Calculated properties

Au2Cu (P-62m), (10-10) surface, 19.5 Å film by vdW-DF-C09 (remark: doubtful: it includes the strain energy of another functional's geometry) => specific surface energy 1.69 J m⁻²